First-principles data

Crystal  Symmetry  System  Theory  Remark  Isotropic HFCC of ²⁹Si [MHz]  ²⁹Si anisotropic hyperfine parameter b (with A∥ = a + 2b) [MHz]
4H-carborundum  -  O<sub>C</sub>–O<sub>i</sub> pair, 4H polytype, charge +1, spin 1/2, on the hexagonal site of C, about Cs symmetry, nucleus: Si with 4 C at 1.88 to 1.90 Å, 3.05 Å from the atom with the most spin, mean of 2 alike  HSE  this charge is never the stable one; the isotropic part lacks core polarization  -19.9  -0.78
diamond cubic Si  Fd-3m  As on Si's site next to interstitial C, charge 0, spin 1/2, about Cs symmetry, nucleus: Si with 1 C at 1.86 Å and 3 Si at 2.32 to 2.43 Å, 1.86 Å from the atom with the most spin  r2SCAN on HSE06 geometries  sensitive to the k-mesh; the isotropic part lacks core polarization  32.6  -0.72